Within r2SCAN+D3(BJ), In3BN2Sb2 in Pm, #6 is found to have a formation energy per atom of -0.05 eV per atom.

Within SevenNet-0 (machine-learned potential), ordered Rb0.25Li0.75GaH in Pm, #6 (remark: doubtful: it relaxed to a cell whose proportions differ from the given one's by over 8%; without LO-TO splitting) is found to have a top zone-centre optical mode of 1328 cm⁻¹.

Within hybrid DFT (HSE06), ordered In0.2Ga0.8P0.8Sb0.2 in Imm2, #44 (-2% isotropic strain within the (001) plane) is found to have a longest Sb bond length in the first coordination shell of 2.710 angstrom and a lattice strain perpendicular to the (001) planes of 1.688 %.

BaPbTiSe4 in P21/m was studied in LAK, where its calculated bandgap equals 2.22 eV.

Within DFT-PBEsol, Ba2BiH in P4/nmm, #129 is found to have a lowest optical phonon frequency at Γ (imaginary shown as negative) of 37.65 cm⁻¹.

CTe2 in P42/mnm was studied in DFT (LDA) (remark: doubtful), where its electron effective mass equals 0.75 m_0.

Bi3SbTe6 in R-3m, #166 (at 4 gigapascals) was studied in r2SCAN+rVV10, where its unit-cell parameter a equals 4.273 angstrom, its c equals 119.5 angstrom, its density equals 7.985 g/cm^3, its mean nearest-neighbor separation equals 3.039 angstrom, its shortest Bi nearest-neighbour distance equals 3.021 angstrom and its longest Bi bond length in the first coordination shell equals 3.190 angstrom.

Within DFT-PBEsol, NaRuO3 in R-3m, #166 is found to have an average volume per atom of 12.7 Å^3/atom.

SnTiCl6 in Fm-3m, #225 was studied in DFT (LDA), where its C44 equals 1.30 GPa and its νH equals 0.375.

Within DFT-PBEsol, Ti2HfIr2CoAl2 in P-4m2, #115 is found to have an average volume per atom of 14.6 Å^3/atom.

Within SCAN, VCr2B4 in Immm, #71 (remark: doubtful: it includes the strain energy of another functional's geometry) is found to have a formation energy per atom of -0.59 eV per atom.

Mo7Pt in P4/mmm, #123 was studied in DFT-PBEsol, where its average volume per atom equals 15.4 Å^3/atom.